Computed values

| formula | symmetry | case | method | remark | result |
|---|---|---|---|---|---|
| zinc-blende indium monophosphide | - | Mg atom occupying an In lattice site paired with a P-on-In antisite defect, charge +1, Cs symmetry, local vibrational mode: the 9th highest of 12 found about its light atoms, in a phonon gap | r²SCAN | further local modes may be missing | angle between ⟨110⟩ and the displacement of the defect Mg atom 11 ° |
| free-standing TiO<sub>2</sub> in the rutile structure (P42/mnm, (110) slab, thickness = 6 cation layers) | - | 2×1 supercell, non-passivated, 2 In_Ti and 1 V_O in each 38 Å² cell, dopants placed in the interior (middle) layers | r²SCAN+rVV10 | not checked against measurements; the k-mesh can miss a band edge | ionization energy of the surface with the higher vacuum level 7.68 eV; E<sub>vac</sub> − E<sub>VBM</sub> at the surface with the lower E<sub>vac</sub> 7.44 eV; electron affinity of the surface with the higher vacuum level 5.54 eV; depth of the conduction band minimum below the lower of the two surface vacuum levels 5.30 eV; calculated bandgap energy (counting any surface states) 2.15 eV |
| hydroxylated h-La<sub>2</sub>O<sub>3</sub>(0001) slab carrying 10.0 OH groups per nm² | - | gain peak (mostly the O-H stretch of OH bonded to Hf and La) in the infrared difference spectrum (after less before, reacting groups only, field normal to the surface, 20 cm-1 line width) of the step O-HfCl3* + H2O → O-HfCl2(OH)* + HCl (earlier: HfCl4 binds at O-H and loses Cl as HCl), 1.2 nm² surface cell | r²SCAN+rVV10 | not checked against measurements; one of several forms of this termination; the product may have lower forms | increase in I<sub>IR</sub> per cell, reported as one line of the same peak amplitude 8.0 km/mol |
| Zn<sub>3</sub>MgSe<sub>4</sub> | #215 | interstitial Ti, ordered alloy | HSE | a lower state may be missing; less sure for a partly filled d or f shell; a charge may not be stable; the host's gap may be too narrow; this method missed its lab check | (3+/2+) charge transition level above the VBM 0.24 eV; (3+/2+) charge transition level below the CBM 2.39 eV |
| amorphous InGaZnO_x (In/Ga/Zn molar ratio 3/2/1) | - | O atom (bonded to 3 In; 3.23 Å from the defect) at interstitial H (charge +1; as a hydroxyl; nearest metals Ga at 2.4 Å, Zn at 2.7 Å, In at 2.7 Å, Ga at 2.8 Å and In at 3.2 Å) | HSE06 on r²SCAN geometries | such values missed their lab check; a learned potential made the glass | ¹⁷O quadrupolar coupling constant C_Q 4.78 MHz |
| carbon | #227 | substitutional As impurity paired with a substitutional N impurity, charge +1, Cs symmetry, atom: the defect's N, with 2 C and 1 As as neighbours | HSE06 at r²SCAN's lattice | - | highest single-atom vibrational wavenumber with all other atoms frozen 1074 cm-1 |
| second intermediate in the aqueous cleavage of the Si-O bond of Si(OH)F2-OH by H2F3⁻ | - | 3 further explicit waters, etchant at 1 mol/L, associative path; at this point: adduct | ωB97M-V/SMD//B3LYP-D4 | - | Si-O WBO (bond to leaving group) 0.44; q<sub>IAO</sub>(central Si) 2.03 e; intrinsic atomic orbital (IAO) charge of the departing oxygen -0.73 e |
| rock-salt magnesium monoxide | - | Na atom occupying a Mg lattice site paired with a Mg vacancy defect, charge 0, spin 3/2, about Cs symmetry, nucleus: Na with 6 O at 2.21 to 2.25 Å, part of the defect, 2.25 Å from the atom with the most spin | r²SCAN on HSE06 geometries | the isotropic part lacks core polarization | a<sub>iso</sub>(²³Na) -2.59 MHz; anisotropic ²³Na hyperfine constant b (A∥ = a + 2b) -0.37 MHz |
| anatase TiO<sub>2</sub>(001) ALD starting surface with 4.7 terminal hydroxyls (OH) per nm² | - | reaction O-H* + TiI4 → O-TiI3* + HI (first ligand exchange), 1.28 nm² supercell | transition-state theory on rev-vdW-DF2//r²SCAN+rVV10 | r2SCAN+rVV10 missed its lab check on barriers; a lower path may exist; the products lie above the transition state; the saddle may be that of another motion | log10(rate/s⁻¹) per free site from the gas at 1 Torr, 100 °C 1.5; log10(rate/s⁻¹) per free site from the gas at 1 Torr, 200 °C 1.2; log10(rate/s⁻¹) per free site from the gas at 1 Torr, 300 °C 0.9; log10(rate/s⁻¹) per free site from the gas at 1 Torr, 400 °C 0.8; log10 of the rate constant in s⁻¹ from an intermediate at 100 °C 1.5; log10 of the rate constant in s⁻¹ from an intermediate at 200 °C 4.1 |
| CH<sub>3</sub>CH<sub>2</sub>I* → CH<sub>2</sub>CH<sub>2</sub>I* + H* on Rh(111) precovered with 3.0 PF<sub>3</sub>/nm² | - | supercell area of 1.01 nm² | harmonic transition-state theory on r²SCAN+rVV10//rev-vdW-DF2 | the same calculation in rev-vdW-DF2 missed its lab check on clean surfaces' barriers; any barrier to entering the layer is left out; the slab's lower magnetic state isn't used; further bonds break past the saddle | log10 of the reactive sticking coefficient at 300 °C, neglecting site blocking by the layer 0.0 |
| Na-Ga co-doped h-BN-like ZnO (4.17% Na, 4.17% Ga of cation sites), constrained to be planar | - | stress-free, Zn<sub>44</sub>Na<sub>2</sub>Ga<sub>2</sub>O<sub>48</sub> SQS supercell, one configuration | LDA | not checked against measurements | lattice constant a 3.384 Å; cell length c 4.407 Å |
| Si-doped tetragonal Hf<sub>0.25</sub>Zr<sub>0.75</sub>O<sub>2</sub> (P42/nmc) with 6.25% of the cation sites substituted | - | stress-free, Zr<sub>23</sub>Hf<sub>7</sub>Si<sub>2</sub>O<sub>64</sub> SQS supercell, one configuration | HSE | not checked against measurements; the tetragonal cell is distorted, and is tetragonal only on average | minimum pseudocubic lattice parameter 5.050 Å; pseudocubic lattice parameter b<sub>pc</sub>, with a<sub>pc</sub> ≤ b<sub>pc</sub> ≤ c<sub>pc</sub> 5.065 Å; maximum pseudocubic lattice parameter 5.212 Å |
| step in which adsorbed CHCHCHC and adsorbed O react to give adsorbed CCHCHC and adsorbed OH on Ir(100) | - | - | harmonic transition-state theory on RPBE//rev-vdW-DF2 | - | log10 k<sub>fwd</sub> (s⁻¹ per site, unit coverages) at 200 °C 5.0; log10 k<sub>fwd</sub> (s⁻¹ per site, unit coverages) at 300 °C 6.3; log10 k<sub>fwd</sub> (s⁻¹ per site, unit coverages) at 400 °C 7.3; log10(k<sub>rev</sub>/s⁻¹) at 300 °C, per site at unit coverages 4.1 |
| indium gallium oxide (amorphous, 2 In per 1 Ga) | - | O atom (bonded to 2 In and 2 Ga; 3.93 Å from the defect) at interstitial H (charge -1; as a hydroxyl; nearest metals In at 2.5 Å, Ga at 2.7 Å, In at 2.8 Å, In at 2.8 Å and Ga at 2.9 Å) | r²SCAN | such values missed their lab check; a learned potential made the glass; it may ionize in a larger cell; metals trap two of the electrons, and in HSE06 such forms are almost never as stable as charge +1; includes a lasting rearrangement of the glass | ¹⁷O quadrupolar coupling constant C_Q -2.21 MHz; EFG asymmetry parameter η 0.41 |
| TiAl | P4/mmm | Br migration by the interstitial mechanism | PBEsol on rescaled r²SCAN geometries | not checked against measurements; run without spin, though r2SCAN would give the crystal moments | classical energy barrier to three-dimensional migration (no ZPE) 1.76 eV; 3D diffusion barrier with r2SCAN zero-point correction 1.75 eV |
| molybdenum monophosphide | #187 | F bound to the P vacancy, F coordinated by 6 Mo and 1 P | r²SCAN | - | closest F-Mo contact 2.23 Å; closest F-P contact 2.72 Å; off-centre distance of fluorine from the closest ideal phosphorus site (vacated) 0.46 Å |
| adsorbate-free Mo(110) | - | O atom (bonded to C and Hf) of intact adsorbed Hf(OEt)4, adsorbed at an areal density of 0.65/nm² | RPBE ΔSCF on r²SCAN+rVV10 geometries | not checked against measurements | core-level O 1s binding-energy shift (relative to O bonded to C and Hf in gaseous Hf(OEt)4, a mean over 4 such atoms, after adding the adsorbate-free surface's work function) -0.69 eV |
| bare θ-TaN(0001), ending in Ta | - | C atom (in C5HF6O2; bonded to 3 F and C; one of 2 alike) of reacted hexafluoroacetylacetone (enol) (split into C5HF6O2 (on Ta) and H (on Ta)), adsorbed at an areal density of 1.12/nm² | PBEsol ΔSCF on r²SCAN+rVV10 geometries | not checked against measurements; the surface is metastable, as it has a lower form; other products may be lower | core-level C 1s binding-energy shift (relative to C bonded to 3 F and C in gaseous Hhfac, a mean over 2 such atoms, after adding the adsorbate-free surface's work function) -2.27 eV |
| the aqueous cleavage of the Si-C bond of Si(OSiH3)(OH)2-CH3 (a cluster model of a low-k organosilicate) by H3PO4 | - | 3 further explicit waters, etchant at 1 mol/L, direct path with no adduct | r²SCAN-D4/SMD//B3LYP-D4 | this method missed its lab check | ΔG of the reactant complex vs. separated reactants (25 °C) 6.1 kJ mol⁻¹; G<sub>TS</sub> − G<sub>reactants</sub> (separated reactants) for Si-O formation with Si-C scission and 3 H transfers at 25 °C 164.6 kJ mol⁻¹; Gibbs free energy of the product complex relative to the separated reactants at 25 °C -83.3 kJ mol⁻¹ |
| SiH2(NEt2)2 adsorbed on bare TiN(111), ending in Ti | - | not dissociated, surface concentration 0.68E14 cm-2 | rev-vdW-DF2 | at best metastable, as a reacted form is lower in r2SCAN+rVV10 | shortest Si_ads–Ti_surf bond distance 2.53 Å |
| β-Ga2O3 | C2/m | Be on Ga's site next to In on Ga's site, charge 0, spin 1/2, on the Ga site with 4 O at a mean 1.84 Å and the Ga site with 6 O at a mean 2.00 Å, about C1 symmetry, nucleus: In with 6 O at 2.06 to 2.22 Å, part of the defect, 2.22 Å from the atom with the most spin | HSE | - | C<sub>Q</sub>(¹¹⁵In) 195 MHz; EFG asymmetry parameter η 0.08; atomic spin population (Voronoi partitioning) -0.004 electrons; net s-electron spin within the atom's projector augmented-wave sphere -0.003 electrons; p-orbital spin population in the atom's PAW sphere -0.005 electrons |
| CoSi<sub>2</sub>(111) (bare, Si-Co-Si termination) | - | O atom (bonded to W, and to Si of the surface) of intact adsorbed WOCl4, adsorbed at an areal density of 0.91/nm² | r²SCAN+rVV10 | partly dissociated, with a bond stretched by over 18%; at best metastable, as a reacted form is lower | internuclear distance of the oxygen-tungsten bond 1.82 Å; d(O–Si_surf) 1.72 Å; z − z(top heavy atom of the adsorbate-free surface) 1.6 Å |
| indium gallium oxide (amorphous, 1 In per 2 Ga) | - | In atom (bonded to 6 O; 3.10 Å from the defect) at interstitial H (charge -1; as H on metal; nearest metals In at 1.8 Å, Ga at 2.3 Å, Ga at 2.5 Å, In at 3.0 Å and In at 3.1 Å) | LAK on r²SCAN geometries | such values missed their lab check, which had only other elements; a learned potential made the glass; usually not the lowest form at this charge | indium-115 quadrupolar coupling C_Q 244 MHz |
| perovskite SrZrO<sub>3</sub> supercell of 8 formula units with 1 Zr replaced by Y and 1 H added interstitially | - | lowest-energy configuration found, zero stress, space group P1, pseudocubic axes with a ≤ b ≤ c | PBEsol on r²SCAN+rVV10 geometries | not checked against measurements | mean Z*<sub>aa</sub>(Y) 4.60 e; mean Born effective charge Z*<sub>bb</sub> of Y 3.74 e; average Born effective charge of Y along the c axis 4.52 e; mean Z*<sub>aa</sub>(O) -2.76 e; mean Born effective charge Z*<sub>bb</sub> of O -2.66 e; average Born effective charge of O along the c axis -2.73 e |
| wurtzite gallium mononitride | - | Be atom occupying a Ga lattice site paired with a Ca atom occupying a Ga lattice site, charge -1, spin 1/2, about C1 symmetry, nucleus: Ga with 4 N at 1.94 to 1.96 Å, 4.46 Å from the atom with the most spin | DD-PBE0 on HSE06 geometries | the sign means little, as η is near 1 | nuclear quadrupole coupling constant (NQCC) of gallium-69 -3.37 MHz |
| a single Ag adatom on Ta(100) | - | - | transition-state theory on RPBE with r²SCAN+rVV10's prefactor | the same calculation in r2SCAN+rVV10 missed its lab check on barriers | surface-diffusion hop rate per path, lowest-barrier direction, 25 °C 910000 s⁻¹; surface-diffusion hop rate per path, lowest-barrier direction, 100 °C 1.7e+07 s⁻¹; surface-diffusion hop rate per path, lowest-barrier direction, 250 °C 4.6e+08 s⁻¹; surface-diffusion hop rate per path, lowest-barrier direction, 400 °C 2.9e+09 s⁻¹ |
| reaction in water in which H<sub>2</sub>O<sub>2</sub>, acting with NH<sub>3</sub>, oxidizes the Si–Ge bond of Si(GeH<sub>3</sub>)<sub>3</sub>-GeH<sub>3</sub> (a molecular model of SiGe) | - | 3 additional explicit water molecules, 1 M preassociated etchant, stepwise oxidation | r²SCAN-D4/SMD//B3LYP-D4 | this method missed its lab check; ωB97M-V's barriers for Ge and SiGe are far above those from measured etch rates | largest free energy barrier at 25 °C measured from the reactants or any preceding minimum 62.0 kJ mol⁻¹; decadic logarithm of the Eyring–Polanyi rate per bond in s⁻¹ at 25 °C with the pre-formed etchant complex at 1 mol dm⁻³ 1.9 |
| elemental silicon-I | - | substitutional Zn impurity paired with interstitial Cr, charge -1, spin 5/2, about C3v symmetry, nucleus: Si with 4 Si at 2.36 Å, 4.59 Å from the atom with the most spin, mean of 3 alike | r²SCAN on HSE06 geometries | the isotropic part lacks core polarization | A<sub>iso</sub>(²⁹Si) -4.44 MHz; ²⁹Si dipolar hyperfine coupling T (A∥ = a<sub>iso</sub> + 2T) -0.13 MHz |
| one Ni atom in Ru(10-11) (substitutional site, top surface layer) | - | - | r²SCAN+rVV10 on rescaled rev-vdW-DF2 geometries | the same calculation in rev-vdW-DF2 missed its lab check on pure metals | ΔE<sub>subst</sub> with ferromagnetic Ni(s) as source and Ru(s) as sink -0.17 eV; E<sub>segr</sub> from a like site at 4.4 Å depth to this site (negative if exothermic) -0.62 eV |
| an extra Zr atom in amorphous HfO2 | - | charge 0, mean over cells' lowest sites | HSE06 on r²SCAN geometries | not checked against measurements; a learned potential made the glass; charge or spin leaves the guest in some cells; the glass settled further in some cells | formation energy with μ_Zr set to the energy of an isolated Zr atom -4.41 eV |
| a-Si<sub>3</sub>N<sub>4</sub> surface (4.3 NH<sub>2</sub> nm⁻², 4.3 NH nm⁻²) | - | band of the antisymmetric N-H stretch of weakly hydrogen-bonded NH2 bonded to Si (one mode per cell) at the reacting site after the step N-H* + SiMe3(NMe2) → N-SiMe3* + HNMe2, 1.2 nm² surface cell | rev-vdW-DF2 | one small patch, and a learned potential made the glass; the product may have lower forms | average length of the bonds undergoing the stretching vibration 1.026 Å |
| adsorbate-free Pt(111) | - | C atom (in C5H16NSi2; bonded to 3 H and Si; one of 5 alike) of reacted SiMe3(NHSiMe3) (split into C5H16NSi2 (on Pt) and CH3 (on Pt)), adsorbed at an areal density of 0.94/nm² | PBEsol ΔSCF on r²SCAN+rVV10 geometries | its lab check passed, but had no case like this; other products may be lower | C 1s core-level binding energy (CLBE, Fermi-level reference, aligned to one measured peak) 283.60 eV |